First-principles data

Mg2SnHg2S5 in R3m (at 4 gigapascals) was studied in BEEF-vdW, where its DOS near E_F (about ±0.2 eV) equals 0.149 states/eV per atom.
Within MN12-SX, C2H4N2S2 in P21/c is found to have a computed E_g (direct) of 3.253 eV.